| Formula | Symmetry | Method | Volume [Å³ per atom] |
|---|---|---|---|
| palladium phosphide sulfide (PdPS) | Pbcn, No. 60 | r2SCAN+rVV10 | 18 |
| K4Li8Bi3Sb | Pm-3m, No. 221 | HSE06 | 24 |